DFT results

Compound; Case; Functional; O–N–Ga bond angle [°]
c-indium oxide; pair made of gallium on the indium site and nitrogen on the oxygen site (GaIn–NO), charge +3, C1 symmetry, atom: the defect's N, with 1 O and 1 Ga as neighbours; r2SCAN; 97